First-principles data

According to r2SCAN, Bi at the Σ7 (321)[-111] STGB of bcc Mo (area per solute atom of 0.93 nm²) (remark: only its sign was checked against measurements) has a change in ideal work of separation per segregant atom, Rice-Wang thermodynamic model, segregant remaining at its as-fractured site (negative if embrittling) of -1.96 eV and a work of separation with solute minus that without, per area (solute not moved to another surface site after cleavage) of -0.34 J m-2.

According to PBEsol, Pt at the Σ3 (112)[1-10] symmetric tilt grain boundary in fcc Cu (one solute atom per 0.63 nm²) (remark: only its sign in r2SCAN was checked against measurements) has a change in ideal work of separation per segregant atom, Rice-Wang thermodynamic model, segregant remaining at its as-fractured site (negative if embrittling) of 0.13 eV.